Ag2AsSbSr (P4/nmm), (100) surface plane, 9.2-Å-thick slab / PET-MAD-S 1.6 (machine-learned potential) / surface energy 0.62 J m⁻²